Compound; Symmetry; Case; Functional; Remark; Result; expt.
monoclinic O4SeTe; #9; -; r2SCAN+rVV10; -; "ρ 4.96 g/cc; formation energy with respect to competing phases -5 meV atom⁻¹; cohesive energy Ec 3.72 eV per atom"; density 4.927 g/cm³ (X-ray diffraction)
AlB2-type B2Gd; -; -; r2SCAN meta-GGA; -; formation energy from the elements -0.52 eV per atom; -
monoclinic Cu2HfMnS4; #12; -; r2SCAN+rVV10; -; calculated smallest direct gap 0.76 eV; -
orthorhombic Co9Cu3O16; #21; -; r2SCAN+U; -; atomic volume 9.3 Å^3/atom; -
triclinic MoO5Sn; #2; -; r2SCAN+rVV10; -; formation energy from the elements -1.98 eV per atom; -
rhombohedral MoNiO3; #161; -; r2SCAN+U; -; "ρ 6.26 g/cc; formation energy with respect to competing phases 83 meV atom⁻¹"; -
YScHfSe5; Cmc21; -; r2SCAN+rVV10; -; "ρ 6.06 g/cc; formation energy with respect to competing phases 47 meV atom⁻¹; cohesive energy Ec 5.43 eV per atom"; -
orthorhombic BiGa3O6; #57; -; r2SCAN meta-GGA; -; net magnetic moment μ 0.00 μ_B/atom; -
(011) orthorhombic BiNaZn surface; #62; -; r2SCAN+rVV10; -; γ_surf 0.51 J m-2; -
orthorhombic BiCr2O5; #19; -; r2SCAN meta-GGA; -; formation energy from the elements -1.95 eV per atom; -
triclinic Ag3NbNiO5; #2; -; r2SCAN+U; -; calculated smallest direct gap 1.47 eV; -
tetragonal Fe2Te4Zn; #82; -; r2SCAN+rVV10; -; formation energy from the elements -0.11 eV per atom; -
orthorhombic O6TcTi2; #60; -; r2SCAN meta-GGA; -; atomic volume 10.5 Å^3/atom; -
(051) orthorhombic IrMoOs8 surface; #38; -; r2SCAN meta-GGA; -; γ_surf 3.51 J m-2; -
RbFe3V2O10; R3; -; r2SCAN+U; -; "shear modulus 27 GPa; E 73 GPa"; -
triclinic BaCrHfO6; #2; no spin; r2SCAN meta-GGA; -; atomic volume 14.4 Å^3/atom; -
W6Ge; C2/m; no spin; r2SCAN meta-GGA; -; atomic volume 16.6 Å^3/atom; -
cubic Mn4Nb3Sb4Zr; #215; -; DFT (PBEsol); -; net magnetic moment μ 0.41 μ_B/atom; -
cubic Mn2NiS4; #227; -; r2SCAN meta-GGA; -; formation energy from the elements -0.82 eV per atom; -
tetragonal Mn3PtSb2; #122; -; r2SCAN meta-GGA; -; "maximum local moment m_max 4.08 μB; magnetic polarization J 0.50 T; absolute spin polarisation at the Fermi level 58 %; FM stabilisation energy against the most favourable competing order -349.9 meV per magnetic atom"; -
Sc2AlN3; Cmc21; -; r2SCAN meta-GGA; -; formation energy from the elements -1.94 eV per atom; -
orthorhombic AlCa3Sb4Sc; #36; -; r2SCAN meta-GGA; -; net magnetic moment μ 0.00 μ_B/atom; -
orthorhombic MgMnN2; #62; -; r2SCAN meta-GGA; -; "shear modulus 70 GPa; E 183 GPa"; -
trigonal Ge3SiTe5; #157; -; r2SCAN+rVV10; -; net magnetic moment μ 0.00 μ_B/atom; -
triclinic CaCuNiTe3; #1; -; r2SCAN meta-GGA; the magnetic order is undecided; "maximum local moment m_max 0.89 μB; magnetic polarization J 0.02 T; absolute spin polarisation at the Fermi level 12 %; FM stabilisation energy against the most favourable competing order 2 meV per magnetic atom"; -
Zr2W3B3; Cmcm; -; r2SCAN meta-GGA; -; net magnetic moment μ 0.00 μ_B/atom; -
orthorhombic Co2Ge2MoTi; #31; -; r2SCAN+rVV10; -; atomic volume 13.2 Å^3/atom; -
Bi2ZnZrO6; P21/c; -; r2SCAN+rVV10; -; formation energy from the elements -2.12 eV per atom; -
Cs3InBi2; Ibam; -; r2SCAN+rVV10; -; net magnetic moment μ 0.00 μ_B/atom; -
rhombohedral BGaS3; #167; -; r2SCAN meta-GGA; -; K0 82 GPa; -
monoclinic AlBiO3; #8; -; optB86b-vdW; -; calculated band gap 2.07 eV; -
rhombohedral CrNb4S8; #160; -; r2SCAN+rVV10; -; "ρ 4.84 g/cc; formation energy with respect to competing phases 32 meV atom⁻¹; cohesive energy Ec 5.57 eV per atom; density of states at the Fermi energy 0.36 per eV per atom"; -